Calculated properties

Crystal, System, Theory, Remark, Result
low-cristobalite SiO2(101) carrying 4.9 single (Q³) SiOH groups per 100 Å², "reaction O-H* + BCl3 + MeNH2 → O-BCl2* + MeNH2·HCl (first ligand exchange), 1.63 nm² supercell", HSE06-D3(BJ)//r²SCAN+rVV10 with a CCSD(T) cluster correction, r2SCAN+rVV10 missed its lab check on barriers; a barrierless path may exist; a higher saddle may lie on the way; the saddle covers only a later part of the step, E_TS − E_IS (activation barrier from the start of the path) 0.24 eV; E_TS relative to the separated reactants -2.41 eV; overall energy barrier including desorption (largest rise from any state to a subsequent one) 1.55 eV
"(0001) surface of α-Al2O3, hydroxylated with 15.3 bridging OH per nm²", "reaction O-H* + ZrI4 → O-ZrI3* + HI (first ligand exchange), 1.37 nm² supercell", RPBE//r²SCAN+rVV10, r2SCAN+rVV10 missed its lab check on barriers; a higher saddle may lie on the way; a lower path may exist, energy barrier relative to the adsorbed reactants 1.60 eV; E_TS relative to the separated reactants 1.09 eV; reverse activation energy relative to the adsorbed products 1.09 eV
OH-terminated Si(111) (one OH per top-layer Si), "etch step (*Si)3Si(OH) + HF(g) + H2O(g) → (*Si)3SiF + H2O(g) + H2O(g) (HF replacing OH, with H2O as the proton's relay), 1.15 nm² surface cell", rev-vdW-DF2//r²SCAN+rVV10, r2SCAN+rVV10 missed its lab check on barriers; a higher saddle may lie on the way, "activation barrier relative to the adsorbed reactants 0.87 eV; barrier height relative to the separated reactants -0.84 eV; reverse activation energy relative to the adsorbed products 0.60 eV; overall energy barrier (largest increase from any state to a subsequent one, including desorption) 1.43 eV"
2×1-reconstructed clean Ge(001), "reaction GeH3CH3(g) → GeH2CH3* + H* (dissociative adsorption) at neighbouring atoms of two dimers in one row (bare Ge and bare Ge), 2.56 nm² surface cell", r²SCAN+rVV10, this method missed its lab check on barriers, "activation barrier relative to the adsorbed state 0.69 eV; transition state energy with respect to the isolated reactants 0.12 eV; reverse activation energy 1.66 eV; overall reaction barrier, maximum energy rise from any state to a subsequent state 0.69 eV"